Computed values

HSE06 run on Rb2IrCl4F2 [C2/m] finished: computed band gap = 1.63 eV
r2SCAN run on monoclinic RbH2PO4 [P2_1/c] finished: average Bader volume of Rb = 27.0 Å³, average Bader volume of H = 1.2 Å³, average Bader volume of P = 2.9 Å³, average Bader volume of O = 18.3 Å³
r2SCAN+rVV10 run on triclinic C16H13FO3S [P-1] finished: conduction-band effective mass at 6° to the b direction = 4.7 m₀, me* at 11° from a = 16 m₀, conduction-band effective mass at 9° from the normal to the (001) plane = 42 m₀
r2SCAN run on Yb5Fe4Al17Si6 [P4/mmm] finished: 5d-projected electron count per Yb site in the occupied bands = 2.4, ytterbium 5d band centre (filled states only, Fermi level at zero) = -3.52 eV, 4f-projected electron count per Yb site in the occupied bands = 13.7, ytterbium 4f band centre (filled states only, Fermi level at zero) = -0.52 eV, 3d-projected electron count per Fe site in the occupied bands = 7.2, iron 3d band centre (filled states only, Fermi level at zero) = -1.98 eV
r2SCAN run on Rb2EuP4O12 [I-4] finished: in-plane electron effective mass m*ab = 0.51 m₀, electron m* (∥ c) = 0.54 m₀
r2SCAN run on Nd2Rh2In [P4/mbm] finished: E_f = -0.74 eV per atom
r2SCAN run on hexagonal Ho3 Rh9 Si2 Sn3 [P-62m] finished: 5p-projected electron count per Sn site in the occupied bands = 2.6, tin 5p band centre (filled states only, Fermi level at zero) = -3.89 eV, 3p-projected electron count per Si site in the occupied bands = 2.7, silicon 3p band centre (filled states only, Fermi level at zero) = -4.59 eV
r2SCAN+U shifted to the HSE06 gap run on K4Mn3F12 [I41/amd] finished: lowest photon energy with direct absorption coefficient α_dir ≥ 1 μm⁻¹ = 3.09 eV, computed offset of the absorption onset above the band gap = 0.16 eV, lowest photon energy with direct absorption coefficient α_dir ≥ 10 μm⁻¹ = 3.27 eV, α_dir(589 nm) = 0.00 per μm, photovoltaic efficiency limit of a 0.5 μm film from direct optical transitions = 2.5 %
r2SCAN shifted to the HSE06 gap run on CdTaO3F [P21/m] finished: zero-frequency electronic refractive index = 1.89, high-frequency relative permittivity = 3.56, RI at 589 nm = 1.92, Δn(λ → ∞) = 0.122, refractive-index anisotropy at 589 nm = 0.129, reciprocal dispersive power = 40
r2SCAN run on W2CrRh9 [P4/mmm] finished: avg. Bader charge (W) = 1.14 e, avg. Bader charge (Cr) = 0.99 e, avg. Bader charge (Rh) = -0.36 e
r2SCAN run on orthorhombic Al4 Co1 Sc1 [Pmma] finished: ratio of absorption cross-section to particle volume for a small sphere suspended in water at wavelengths of 400 to 700 nm = 12 μm²/μm³, ratio of absorption cross-section to particle volume for a small sphere suspended in water at wavelengths of 700 to 1350 nm = 3.0 μm²/μm³
r2SCAN+U shifted to the HSE06 gap run on monoclinic Mg2 Mn3 O8 [C2/m] finished: lowest photon energy with direct absorption coefficient α_dir ≥ 1 μm⁻¹ = 3.81 eV, computed offset of the absorption onset above the band gap = 0.11 eV, lowest photon energy with direct absorption coefficient α_dir ≥ 10 μm⁻¹ = 4.10 eV, α_dir(589 nm) = 0.00 per μm, photovoltaic efficiency limit of a 0.5 μm film from direct optical transitions = 0.2 %
r2SCAN run on Y2ScCSb [P4/mmm] finished: interband ε2 at 3 eV = 8.5, interband ε2 at 5 eV = 9.2
r2SCAN run on tetragonal Mg3 Pt12 Sb1 [P4/mmm] finished: hyperbolic bandwidth = 0.00 eV, average imaginary part of the interband relative permittivity (800–2500 nm) = 38
r2SCAN+rVV10 run on triclinic C10H28Cl2N2O2S2 [P-1] finished: K0 = 15 GPa
r2SCAN run on tetragonal Bi1 Ge5 La8 [I-4] finished: E_f = -0.99 eV per atom